Computed values

* CF2 on graphite(0001), coverage 0.77 per nm², intact: r2SCAN+rVV10 surface deformation energy 0.00 eV, distortion energy of the adsorbate, E_dist,ads 0.00 eV, ΔE_int of the deformed adsorbate and slab -0.23 eV, nonlocal dispersion component of E_ads -0.15 eV, ΔZPE_ads 0.02 eV, highest harmonic vibrational frequency of the adsorbate 1191 1/cm
* NF3 adsorption on OH- and H-covered Ge(100)-2×1, one OH and one H per dimer, all OH on the same side of the row, coverage 0.78 per nm², intact: r2SCAN+rVV10 (remark: at best metastable, as a reacted form is lower in r2SCAN+rVV10) surface deformation energy 0.01 eV, distortion energy of the adsorbate, E_dist,ads 0.00 eV, ΔE_int of the deformed adsorbate and slab -0.27 eV, nonlocal dispersion component of E_ads -0.16 eV, ΔZPE_ads 0.02 eV, highest harmonic vibrational frequency of the adsorbate 1029 1/cm